formula; space group; system; theory; remark; result
Zn2CdSn3O6; P3m1, No. 156; -; AM05+U; -; density of states within about 0.4 eV of the Fermi level 0.177 states/eV per atom
AlPd2Mg; P4/mmm, No. 123; -; DFT-HSE06; -; "density of states within about 0.4 eV of the Fermi level 0.311 states/eV per atom; highest zone-centre vibration of the computed cell 300.9 cm⁻¹"
AgRh3Cu6; Pm; -; DFT (LDA); -; density of states within about 0.4 eV of the Fermi level 0.757 states/eV per atom
Al6AgCuTi4; C2/m, No. 12; -; SOGGA; -; "density of states within about 0.4 eV of the Fermi level 0.524 states/eV per atom; energy of mixing from Ti2AgAl3 and Ti2CuAl3 in the Cmmm structure 4.861 meV/atom"
Pd4NiCoFe2P4; I-42m, No. 121; -; DFT-HSE06; -; "density of states within about 0.4 eV of the Fermi level 0.225 states/eV per atom; shear modulus (Hill average) 78.76 GPa; Young's modulus (Hill average) 209.4 GPa; highest zone-centre vibration of the computed cell 467.1 cm⁻¹; energy of mixing from FeCoPd2P2 and FeNiPd2P2 in the P-4m2 structure -11.32 meV/atom; Poisson's ratio (Hill average) 0.329"
TiSe2; Pbcn; -2.4% biaxial strain in the (001) plane, other dimensions held; rev-vdW-DF2; doubtful; density of states within about 0.4 eV of the Fermi level 0.417 states/eV per atom
ZrHf2N; C2, No. 5; -; DFT-HSE06; -; "density of states within about 0.4 eV of the Fermi level 0.308 states/eV per atom; energy of mixing from Hf3N and Zr3N in the P6322 structure -0.76 meV/atom"
Ag3Zr6TiHf2; Cmmm, No. 65; -; DFT-PBEsol; -; "density of states within about 0.4 eV of the Fermi level 0.848 states/eV per atom; shear modulus (Hill average) 46.89 GPa; Young's modulus (Hill average) 123.5 GPa; highest zone-centre vibration of the computed cell 207.7 cm⁻¹; energy of mixing from HfZr2Ag and TiZr2Ag in the P4/mmm structure 4.887 meV/atom; Poisson's ratio (Hill average) 0.317"